At the ωB97X-D3(BJ) level, gaseous VCp⁻ (sextet, anion of: (cyclopentadienyl)vanadium) (remark: a ground state's spin is unsure) shows a shortest V-C distance (center to ligand) of 2.356 Å and a longest V-C distance (center to ligand) of 2.371 Å.